| crystal | case | method | remark | log₁₀ of the hydroxylated Si-to-SiO2 uptake rate ratio at 150 °C | log₁₀ of the hydroxylated Si-to-SiO2 uptake rate ratio at 250 °C | log₁₀ of the hydroxylated Si-to-SiO2 uptake rate ratio at 350 °C |
|---|---|---|---|---|---|---|
| Si(100)-2×1 with mixed OH/H dimers (one OH and one H each, OH all on the same side of the row) vs a-SiO2 (4.1 OH nm⁻²) | initial uptake of bis(cyclopentadienyl)ruthenium with no inhibitor, partial pressure of the precursor: 10 Pa | transition-state theory on optB88-vdW//r2SCAN+rVV10 (no better than guessing on published processes) | r2SCAN+rVV10 missed its lab check on sticking probabilities; first steps on ideal surfaces, not a film's selectivity; one patch of a glass that a learned potential made; the slab has a lower form; this approach missed its lab check on selectivity; uptake on hydroxylated Si may be too high | -4.0 | -3.4 | -3.4 |